[HSE06] hexagonal Sr2Cu2PAs (P-6m2) (remark: doubtful): calculated energy band gap = 0.60 eV